Computed values

formula & system & theory & remark & O 1s core-level binding energy shift relative to the O average in the defect-free film [eV] \\
\hline
low-density a-InGaZnO4 (ρ = 5.24 g/cm³) & O atom (neighbours Ga at 1.85 Å (which has 4 O), Ga at 2.12 Å (4 O), In at 2.17 Å (6 O), In at 2.30 Å (6 O); 2.81 Å from the defect) at an O vacancy holding one H (charge -1; as H on metal; the missing O was bonded to 2 Ga and 1 Zn; nearest metals Zn at 1.5 Å, Ga at 1.7 Å, Ga at 2.1 Å, In at 3.3 Å and In at 3.8 Å) & r2SCAN ΔSCF & not checked against measurements; a learned potential made the glass; metals trap two of the electrons, and in HSE06 such forms are almost never as stable as charge +1; without the cell's charged background, about 0.2 eV higher per unit of positive charge & -0.22 \\
amorphous In-Ga-Zn-O (In:Ga:Zn = 5:1:6) & O atom (neighbours Zn at 1.91 Å (which has 4 O), Zn at 1.91 Å (4 O), In at 2.04 Å (5 O)), pristine structure from quench run 3 & HSE06 ΔSCF on r2SCAN geometries & not checked against measurements; a learned potential made the glass & -0.02 \\
amorphous In-Ga oxide (In:Ga = 2:1) & O atom (neighbours In at 2.14 Å (which has 7 O), In at 2.15 Å (5 O), In at 2.21 Å (6 O), In at 2.41 Å (6 O); 2.91 Å from the defect) at an O vacancy holding two H (charge 0; as two H on metals; the missing O was bonded to 4 In; nearest metals In at 2.1 Å, In at 2.2 Å, In at 2.6 Å, In at 2.6 Å and In at 3.5 Å) & r2SCAN ΔSCF & not checked against measurements; a learned potential made the glass & -0.30 \\
amorphous GaZnO_x (Ga/Zn = 1/2) & O atom (of a hydroxyl; neighbours Zn at 1.98 Å (which has 3 O), Zn at 2.05 Å (5 O), Ga at 2.26 Å (4 O); H at 1.033 Å; 1.03 Å from the defect) at interstitial H (charge -1; as a hydroxyl; nearest metals Zn at 2.3 Å, Zn at 2.4 Å, Ga at 2.6 Å, Ga at 2.6 Å and Ga at 2.9 Å) & r2SCAN ΔSCF & a learned potential made the glass; metals trap two of the electrons, and in HSE06 such forms are almost never as stable as charge +1; without the cell's charged background, about 0.2 eV higher per unit of positive charge & 0.02 \\